[r2SCAN+rVV10] Cs₂ScInF₆ (Fm3̄m): maximum M_2 (longitudinal acoustic mode) = 11.80 10⁻¹⁵ s³/kg, highest value of the Brillouin figure n⁷p²/(ρv) = 145 10⁻⁹ m² s/kg, pressure dependence of the mean index of refraction d⟨n⟩/dP = 14.05 10⁻³ per GPa, maximum stress-optic coefficient = 13.14 per TPa